Computed values

revTPSS gives La3Si2N3O4 (Immm, #71) (+2.25% isotropic strain within the (001) plane) an average electron effective mass of 0.49 m₀. GGA-PBE predicts that K2NiF4-type Sr2MnO4 ((001)-plane biaxial strain: +1.6%, cell clamped out of plane) (remark: doubtful) has an average electron effective mass of 0.37 m₀.